Ni2Te (space group No. 166)
functional: r²SCAN+rVV10
heat of formation: -0.12 eV per atom

SrYbSc2O5 (space group No. 63)
functional: PBE
heat of formation: -3.19 eV per atom

Ca5Cu2Cd (space group No. 140)
functional: r2SCAN
heat of formation: -0.17 eV per atom

orthorhombic BaVS3 (space group No. 36)
functional: PBE
heat of formation: -1.41 eV per atom